Within DFT-r2SCAN, BiSn$_{2}$In$_{3}$ (space group #11) is found to have a volume-normalized absorption cross section of a small nanosphere in water (400–700 nm) of 5.9 μm²/μm³ and a volume-normalized absorption cross section of a small nanosphere in water (700–1350 nm) of 1.8 μm²/μm³.